Computed values

| compound | system | functional | remark | result |
|---|---|---|---|---|
| a free-standing (110) film of 4 cation layers cut from tetragonal (P42/nmc) HfO2 | indexed on a 3.6 × 3.6 × 5.2 Å cell, in-plane lattice relaxed, with areas as cut, bare, held to its symmetry | r²SCAN+rVV10 | not checked against measurements; keeps its phase only while its symmetry is held | average bond length in cation layer 1 from the surface (averaged over both surfaces) 2.062 Å; average bond length in cation layer 2 from the surface (averaged over both surfaces) 2.133 Å |
| freestanding Hf0.5Zr0.5O2 membrane with (111) faces and 5 cation layers, derived from the polar oIII polymorph (Pca2_1) | polar axis c, Hf and Zr in alternate planes, at +1.5% biaxial strain, with 1 × (OH⁻ added on the positive face and H⁺ added on the negative face) per 47 Å² cell | r²SCAN+rVV10 | not checked against measurements | mean nearest-neighbor cation–anion distance in cation layer 1 from the polarization's positive face 2.138 Å; mean nearest-neighbor cation–anion distance in cation layer 2 from the polarization's positive face 2.146 Å; mean nearest-neighbor cation–anion distance in cation layer 3 from the polarization's positive face 2.148 Å; mean nearest-neighbor cation–anion distance in cation layer 4 from the polarization's positive face 2.147 Å; mean nearest-neighbor cation–anion distance in cation layer 5 from the polarization's positive face 2.127 Å |
| unsupported (110) slab of rutile GeO2 (space group P42/mnm) containing 4 cation layers | +2% equibiaxial strain, adsorbate-free | r²SCAN+rVV10 | not checked against measurements | average bond length in cation layer 1 from the surface (averaged over both surfaces) 1.893 Å; average bond length in cation layer 2 from the surface (averaged over both surfaces) 1.908 Å |
| freestanding ZrO2 membrane with (110) faces and 8 cation layers, derived from the polar oIII polymorph (Pca2_1) | polar axis [001], HF-covered surfaces (1 HF/37 Å² each) | r²SCAN+rVV10 | not checked against measurements | average bond length in cation layer 1 from the surface (averaged over both surfaces) 2.095 Å; average bond length in cation layer 2 from the surface (averaged over both surfaces) 2.139 Å; average bond length in cation layer 3 from the surface (averaged over both surfaces) 2.143 Å; average bond length in cation layer 4 from the surface (averaged over both surfaces) 2.146 Å |
| free-standing (100)-oriented anatase TiO2 film (I41/amd, 8 cation layers thick) | 7 adsorbed HF per face in a 2×1 cell (72 Å²) | r²SCAN+rVV10 | not checked against measurements | average bond length in cation layer 1 from the surface (averaged over both surfaces) 1.919 Å; average bond length in cation layer 2 from the surface (averaged over both surfaces) 1.941 Å; average bond length in cation layer 3 from the surface (averaged over both surfaces) 1.945 Å; average bond length in cation layer 4 from the surface (averaged over both surfaces) 1.945 Å |
| free-standing (01-11) film of 6 cation layers cut from hexagonal (P-3m1) La2O3 | indexing cell: 3.9 × 3.9 × 6.1 Å, adsorbates: none | r²SCAN+rVV10 | not checked against measurements | average bond length in cation layer 1 from the surface (averaged over both surfaces) 2.409 Å; average bond length in cation layer 2 from the surface (averaged over both surfaces) 2.447 Å; average bond length in cation layer 3 from the surface (averaged over both surfaces) 2.446 Å |
| wurtzite GaN (11-20) slab model (space group P63mc, 10 cation layers, no substrate) | with 3 adsorbed HF per face in a 29 Å² surface unit cell | r²SCAN+rVV10 | not checked against measurements; some molecules are loosely bound and turn easily; sensitive to the arrangement of H | average bond length in cation layer 1 from the surface with the higher vacuum level 1.899 Å; average bond length in cation layer 2 from the surface with the higher vacuum level 1.947 Å; average bond length in cation layer 3 from the surface with the higher vacuum level 1.947 Å; average bond length in cation layer 4 from the surface with the higher vacuum level 1.949 Å; average bond length in cation layer 5 from the surface with the higher vacuum level 1.947 Å; average bond length in cation layer 6 from the surface with the higher vacuum level 1.950 Å |